Within ωB97M-V/C-PCM//B3LYP-D4, TaO(OH)2–OTaO(OH)2 + H2O (aqueous Ta–O cleavage, Ta2O5 cluster model) (neat H₂O, hydrolytic route, 3 added explicit H₂O) (remark: this method missed its lab check; the change with temperature is unreliable; the metal has fewer neighbors than in many solids, so may react far more easily than its film; the metal may hold too few waters; ωB97M-V's barriers on metals are below measured ones; forms with a further bridge, which can be much lower, were left out) is found to have a log10 of the Eyring rate per bond in s⁻¹ (80 °C, in pure water) of 2.6 and a log10 of the Eyring rate per bond in s⁻¹ (160 °C, in pure water) of 4.4. Within ωB97M-V/C-PCM//B3LYP-D4, the Hf–N bond-breaking step in wet etching of surface-oxidized hafnium nitride by aqueous HF with H3O⁺ (HfF3-NH2 cluster) (explicit solvation by 3 extra waters, 1 molar etchant in preassociated form, bond from metal to entering group formed first) (remark: this method missed its lab check; the change with temperature is unreliable; the metal has fewer neighbors than in many solids, so may react far more easily than its film; the metal may hold too few waters; ωB97M-V's barriers on metals are below measured ones) is found to have a log10 of the Eyring rate per bond in s⁻¹ (80 °C, 1 mol/L of preassociated etchant) of 4.7. Within r2SCAN-D4/SMD//B3LYP-D4, the aqueous cleavage of the Si-O bond of Si(OH)3-OB(OH)3⁻ (a cluster model of borosilicate glass) by H3PO4 with H3O⁺ (explicit solvation by 3 extra waters, 1 molar etchant in preassociated form, associative channel) (remark: this method missed its lab check; the change with temperature is unreliable) is found to have a log10 of the Eyring rate per bond in s⁻¹ (80 °C, 1 mol/L of preassociated etchant) of 4.1 and a log10 of the Eyring rate per bond in s⁻¹ (160 °C, 1 mol/L of preassociated etchant) of 5.6. Within r2SCAN-D4/SMD//B3LYP-D4, the aqueous cleavage of the Si-N bond of SiCl(OH)2-NHSiH3 (a cluster model of nitride with leftover Cl) by water (helped by NH3) (plus 3 explicit H2O, etchant conc. 1 M, proceeding associatively) (remark: this method missed its lab check; the change with temperature is unreliable; ωB97M-V's Si-N barriers are far below those from measured etch rates) is found to have a log10 of the Eyring rate per bond in s⁻¹ (80 °C, 1 mol/L of etchant) of 4.2. Within PBE0-D3(BJ)/SMD//B3LYP-D4, the Si-Si cleavage step of SiGe etching by aqueous HF (modeled with the Si(OH)3-Si(SiH3)2GeH3 cluster) (plus 3 explicit H2O, etchant conc. 1 M, proceeding associatively) (remark: this method missed its lab check; the change with temperature is unreliable) is found to have a log10 of the Eyring rate per bond in s⁻¹ (80 °C, 1 mol/L of etchant) of 3.8. the aqueous cleavage of the Si-O bond of Si(OH)2-O in the ring Si(OH)2O(SiH2O)2 (a cluster model of strained SiO2) by H3PO4 with H3O⁺ (3 further explicit waters, etchant at 1 mol/L, its parts already together, associative path) was studied in ωB97M-V/C-PCM//B3LYP-D4 (remark: this method missed its lab check; the change with temperature is unreliable), where its log10 of the Eyring rate per bond in s⁻¹ (80 °C, 1 mol/L of preassociated etchant) equals -0.2 and its log10 of the Eyring rate per bond in s⁻¹ (160 °C, 1 mol/L of preassociated etchant) equals 0.0. Within ωB97M-V/C-PCM//B3LYP-D4, the reaction of the OH⁻ anion with In(OH)2(H2O)–OIn(OH)2(H2O) (model compound for In2O3) that cleaves the In–O linkage in water (hydrolytic pathway, 1 M etchant, 3 added explicit waters) (remark: this method missed its lab check; the change with temperature is unreliable; the metal has fewer neighbors than in many solids, so may react far more easily than its film; the metal may hold too few waters; ωB97M-V's barriers on metals are below measured ones; forms with a further bridge, which can be much lower, were left out) is found to have a log10 of the Eyring rate per bond in s⁻¹ (80 °C, 1 mol/L of etchant) of 8.5. Ge(OGeH3)2(OH)–OGeH3 + H2O (aqueous Ge–O cleavage, GeO2 cluster model) (3 additional explicit water molecules, pure water, associative mechanism) was studied in PBE0-D3(BJ)/SMD//B3LYP-D4 (remark: this method missed its lab check; the change with temperature is unreliable), where its log10 of the Eyring rate per bond in s⁻¹ (80 °C, in pure water) equals 1.7 and its log10 of the Eyring rate per bond in s⁻¹ (160 °C, in pure water) equals 2.0. Within r2SCAN-D4/SMD//B3LYP-D4, the attack of aqueous F⁻, accompanied by NH4⁺, on SiGe (modeled by the GeH(SiH3)(OH)-SiH3 cluster) with rupture of the Ge–Si bond (1 M pre-complexed etchant, +3 explicit H2O, direct reaction, no adduct formed) (remark: this method missed its lab check; the change with temperature is unreliable; rough, as its top isn't a saddle; ωB97M-V's barriers for Ge and SiGe are far above those from measured etch rates) is found to have a log10 of the Eyring rate per bond in s⁻¹ (80 °C, 1 mol/L of preassociated etchant) of -8.7. Within ωB97M-V/SMD//B3LYP-D4, the cleavage of the Hf–O bond by H2O2 (O–O bond retained) in water for the Hf(OH)3-OHf(OH)3 cluster model of HfO2 (with 3 extra explicit water molecules and 1 M etchant, route where the new group first attaches to the metal) (remark: this method missed its lab check; the change with temperature is unreliable; the metal has fewer neighbors than in many solids, so may react far more easily than its film; the metal may hold too few waters; ωB97M-V's barriers on metals are below measured ones; forms with a further bridge, which can be much lower, were left out) is found to have a log10 of the Eyring rate per bond in s⁻¹ (80 °C, 1 mol/L of etchant) of 3.9. SiH3-SiH3 + H2O in water, Si-Si bond cleavage (cluster model of silicon) (1 M etchant, no further explicit water, direct path not via an adduct) was studied in ωB97M-V/C-PCM//B3LYP-D4 (remark: this method missed its lab check; the change with temperature is unreliable), where its log10 of the Eyring rate per bond in s⁻¹ (80 °C, in pure water) equals -14.0 and its log10 of the Eyring rate per bond in s⁻¹ (160 °C, in pure water) equals -9.8. the aqueous-phase reaction of Si(OH)F2-OH with H3PO4 and H3O⁺ that breaks the Si–O bond (explicit solvation by 3 extra waters, 1 molar etchant in preassociated form, associative channel) was studied in LC-ωPBE-D3(BJ)/SMD//B3LYP-D4 (remark: this method missed its lab check; the change with temperature is unreliable), where its log10 of the Eyring rate per bond in s⁻¹ (80 °C, 1 mol/L of preassociated etchant) equals 4.3 and its log10 of the Eyring rate per bond in s⁻¹ (160 °C, 1 mol/L of preassociated etchant) equals 4.1.